## ScZr$_{2}$N$_{3}$ [Immm]
r²SCAN results
mean Bader charge (Sc): 1.78 e
mean Bader charge (Zr): 2.04 e
mean Bader charge (N): -1.95 e

## CsTlZnBr$_{4}$ [P2$_{1}$/m]
r2SCAN+rVV10 results
mean Bader charge (Cs): 0.86 e
mean Bader charge (Tl): 0.71 e
mean Bader charge (Zn): 1.00 e
mean Bader charge (Br): -0.64 e